Task: estimate the DFT-r2SCAN result for interstitial C in Os (space group P63/mmc) (most stable site, C next to 6 Os).
Answer: C LVM energy (lowest of 3 modes, fixed host) 70 meV, second-lowest of the three local vibrational mode energies of C (host atoms fixed) 87 meV and highest vibrational mode energy ħω of C (host atoms fixed) 87 meV

Task: estimate the DFT-r2SCAN result for interstitial C in Nb2N (space group P-31m) (another low site, C takes a site of N and pushes that atom out, C next to 6 Nb, host N displaced off the lattice sites, 0.03 Å from the nearest ideal N site).
Answer: C LVM energy (lowest of 3 modes, fixed host) 77 meV, second-lowest of the three local vibrational mode energies of C (host atoms fixed) 79 meV and highest vibrational mode energy ħω of C (host atoms fixed) 80 meV

Q: What does DFT-r2SCAN give for interstitial carbon diffusion in titanium nitride (TiN) (space group Fm3̄m) (kick-out ground state C_N, highest-energy saddle point of three-dimensional diffusion, 2 N nearest neighbours)?
A: The vibrational quantum of C for the lower of two modes orthogonal to the reaction coordinate (rigid host) is 97 meV and the ħω of C (stiffer of two modes perpendicular to the path, fixed host) is 101 meV.